{"formula": "ZnGe2O5", "sg": "Cmcm, orthorhombic", "xc": "HSE06", "net spin moment [μ_B/atom]": 0.00}
{"formula": "CdAl2P4H4", "sg": "I-4, tetragonal", "xc": "HSEsol", "net spin moment [μ_B/atom]": 0.00}
{"formula": "LuSeI", "sg": "Pmmn", "xc": "HSE06", "net spin moment [μ_B/atom]": 0.00}
{"formula": "yttrium molybdenum oxide Y2MoO5", "sg": "C2/m, monoclinic", "xc": "r²SCAN", "net spin moment [μ_B/atom]": 0.00}